Simulation summary

r2SCAN + SOC run on BaIn2ZrF8 [P2/m] finished: hole-band spin splitting = 0.00 meV, VB spin-splitting coefficient α = 0.00 eV Å, conduction-band spin splitting = 0.00 meV, conduction-band spin-splitting coefficient α = 0.00 eV Å
DFT (r2SCAN) run on Al₃GaMn [Imma] finished: net magnetic moment μ = 0.00 μB per atom
DFT (r2SCAN) run on epsilon-Fe₂N [P3̄1m] finished: elastic modulus c11 = 284 GPa, elastic modulus c12 = 114 GPa, elastic modulus c13 = 114 GPa, elastic modulus c33 = 286 GPa, elastic modulus c44 = 94.3 GPa, elastic modulus c15 = -2.4 GPa
r2SCAN+rVV10 run on CeK₂Sc₂Se₆ [C2/m] finished: per-atom electron population of the occupied Se(4p) states = 4.8, occupied Se 4p band centre relative to the VBM = -1.57 eV
DFT (r2SCAN) run on Zr3Fe5Co3Al [R3m] finished: N(EF) = 0.68 per eV per atom
r2SCAN+U run on Cl₆RbTlU [P3̄1c] finished: dNN(U–Cl) = 2.64 Å, dNN(Tl–Cl) = 3.20 Å, dNN(Rb–Cl) = 3.32 Å
r2SCAN+rVV10 run on CrNb2Te6 [C2/m] finished: net magnetic moment μ = 0.00 μB per atom
r2SCAN+rVV10 run on BiFrLi₂ [Pmmn] finished: per-atom electron population of the occupied Bi(6s) states = 1.8, occupied Bi 6s band centre relative to the VBM = -9.84 eV, per-atom electron population of the occupied Bi(6p) states = 4.8, occupied Bi 6p band centre relative to the VBM = -1.18 eV
r2SCAN+rVV10 run on AlCrS3 [Cmc21] finished: Vzz(Al) = 1.57 ×10²¹ V/m², EFG asymmetry (Al) = 0.74, Al NQCC (absolute value) = 5.58 MHz, maximum aluminum nuclear quadrupole resonance (NQR) frequency = 1.54 MHz, Vzz(Cr) = -0.77 ×10²¹ V/m², EFG asymmetry (Cr) = 0.47
DFT (r2SCAN) run on LaRuSbO [P4/nmm], 121Sb Mössbauer spectrum finished: Sb isomer shift relative to InSb = 1.43 mm/s, nuclear quadrupole coupling constant of antimony = 2.77 mm/s, Vzz(Sb) = -6.31 ×10²¹ V/m², EFG asymmetry (Sb) = 0.00
r2SCAN+rVV10 run on Bi₃La₈SeTe₄ [R3̄m] finished: elastic modulus c11 = 99.2 GPa, elastic modulus c12 = 30.7 GPa, elastic modulus c13 = 47.4 GPa, elastic modulus c33 = 80.5 GPa, elastic modulus c44 = 50.9 GPa, elastic modulus c14 = -24.0 GPa
r2SCAN+rVV10 run on InOCl [Pmmn] finished: compression modulus = 38 GPa
DFT (r2SCAN) run on CeMgPd [P6̄2m] finished: plasma frequency = 2.80 eV, vF,rms = 2.73 ×10⁵ m/s, interconnect figure of merit ρλ = 18.9 ×10⁻¹⁶ Ω m², lowest plasma frequency ωp = 2.55 eV, largest principal value of ωp = 3.24 eV, best-axis ρλ = 13.4 ×10⁻¹⁶ Ω m²
DFT (r2SCAN) run on Cu5AgAl2 [Pbam] finished: absorption cross section per unit volume of a small sphere in water from 400 to 700 nm = 24 μm²/μm³, absorption cross section per unit volume of a small sphere in water from 700 to 1350 nm = 0.86 μm²/μm³
r2SCAN + SOC run on C₆H₂₀I₄N₂O₂Pb [P2₁/c] finished: bandgap (r2SCAN, SOC included) = 1.40 eV
DFT (r2SCAN) run on Ti2MnPt [P4/mmm] finished: Curie point temperature = 1470 K, mean-field critical temperature = 1780 K, Weiss temperature = 1780 K, total magnon bandwidth W_mag = 421 meV
DFT (r2SCAN) run on CaNi₄Sn₁₂ [Im3̄], Mössbauer hyperfine parameters of 119Sn finished: Sn IS vs. CaSnO₃ or SnO₂ = 2.25 mm/s, Mössbauer quadrupole splitting of tin = 1.23 mm/s, Vzz(Sn) = -14.0 ×10²¹ V/m², EFG asymmetry (Sn) = 0.62
DFT (r2SCAN) run on As₂FeRuSr [I4̄m2] finished: elastic modulus c11 = 138 GPa, elastic modulus c12 = 44.1 GPa, elastic modulus c13 = 64.6 GPa, elastic modulus c33 = 90.4 GPa, elastic modulus c44 = 27.7 GPa, elastic modulus c66 = 41.6 GPa
r2SCAN+rVV10 run on BiCl₆InSr [P3̄1c] finished: Bi NQCC (absolute value) = 31.0 MHz, maximum bismuth nuclear quadrupole resonance (NQR) frequency = 5.17 MHz, Vzz(In) = 1.01 ×10²¹ V/m², EFG asymmetry (In) = 0.00, In NQCC (absolute value) = 18.8 MHz, maximum indium nuclear quadrupole resonance (NQR) frequency = 3.13 MHz
DFT (r2SCAN) run on BaCoGaMg₂ [P4/mmm] finished: imaginary dielectric function ε2 (interband only) at 0.5 eV = 22, imaginary dielectric function ε2 (interband only) at 0.75 eV = 21, imaginary dielectric function ε2 (interband only) at 1 eV = 13, imaginary dielectric function ε2 (interband only) at 1.25 eV = 15, imaginary dielectric function ε2 (interband only) at 1.5 eV = 15, imaginary dielectric function ε2 (interband only) at 2 eV = 17
DFT (r2SCAN) run on Au₄CuYZn₂ [R3̄m] finished: wavelength of the reflectance dip = 510 nm, reflectivity at the dip wavelength = 62 %
DFT (r2SCAN) run on Ag₄AuY [F4̄3m] finished: unscreened intraband plasma energy = 3.85 eV, energy of the lowest plasmon mode = 9.23 eV, localized surface plasmon resonance quality factor −ε1/ε2 at 633 nm = 0.26, absorptance averaged over the solar spectrum in the opaque limit = 36 %, visible light transmittance of a 10 nm film = 28 %, absorptive part ε2 of the interband dielectric function averaged from 800 to 2500 nm = 42
hybrid DFT (HSE06) run on orthorhombic AlB₁₄Mg finished: calculated bandgap energy = 0.00 eV
r2SCAN+rVV10 run on SrLaAgSe2S [Cmcm] finished: conduction-band effective mass = 0.81 m_0